[r2SCAN meta-GGA] Os₂AcSi₂ in I4/mmm: field gradient Vzz (Os) = 20.4 ×10²¹ V/m², field gradient's asymmetry (Os) = 0.00, quadrupole coupling size (Os) = 425 MHz, highest NQR line (Os) = 213 MHz
[r2SCAN meta-GGA] PdIrMo₂ in Pmm2: field gradient Vzz (Ir) = 3.96 ×10²¹ V/m², field gradient's asymmetry (Ir) = 0.26, quadrupole coupling size (Ir) = 78.1 MHz, highest NQR line (Ir) = 39.5 MHz, field gradient's asymmetry (Pd) = 0.06
[r2SCAN meta-GGA] Cs2RbIrO4 in I-4m2: field gradient Vzz (Ir) = 26.8 ×10²¹ V/m², field gradient's asymmetry (Ir) = 0.00
[r2SCAN meta-GGA] SnHgLi₆ in R-3m: field gradient Vzz (Hg) = 8.95 ×10²¹ V/m², field gradient's asymmetry (Hg) = 0.00, quadrupole coupling size (Hg) = 83.8 MHz, highest NQR line (Hg) = 41.9 MHz
[r2SCAN meta-GGA] Au₂PtPd in R3m: field gradient Vzz (Pt) = -7.94 ×10²¹ V/m², field gradient's asymmetry (Pt) = 0.00
[r2SCAN meta-GGA] CaPtAu2 in P4/mmm: field gradient Vzz (Pt) = -8.29 ×10²¹ V/m², field gradient's asymmetry (Pt) = 0.00, field gradient Vzz (Au) = 17.1 ×10²¹ V/m², field gradient's asymmetry (Au) = 0.88, quadrupole coupling size (Au) = 226 MHz, highest NQR line (Au) = 127 MHz
[r2SCAN meta-GGA] AlVPt₂ in P4/mmm: field gradient Vzz (Pt) = 5.91 ×10²¹ V/m², field gradient's asymmetry (Pt) = 0.00
[r2SCAN meta-GGA] La₆PN₄ in Cmcm: field gradient Vzz (P) = -2.24 ×10²¹ V/m², field gradient's asymmetry (P) = 0.05
[r2SCAN meta-GGA] GaAuLa in C2/m: field gradient Vzz (Au) = 31.5 ×10²¹ V/m², field gradient's asymmetry (Au) = 0.44
[r2SCAN meta-GGA] Sc8NiAu2 in C2/m: field gradient Vzz (Au) = -19.6 ×10²¹ V/m², field gradient's asymmetry (Au) = 0.49, quadrupole coupling size (Au) = 260 MHz, highest NQR line (Au) = 135 MHz
[r2SCAN meta-GGA] IrAc₂LiO₆ in P2₁/c: field gradient Vzz (Ir) = 21.8 ×10²¹ V/m², field gradient's asymmetry (Ir) = 0.92, quadrupole coupling size (Ir) = 430 MHz
[r2SCAN meta-GGA] SnAuYS₃ in Pnma: field gradient Vzz (Au) = -48.7 ×10²¹ V/m², field gradient's asymmetry (Au) = 0.01, quadrupole coupling size (Au) = 644 MHz, highest NQR line (Au) = 322 MHz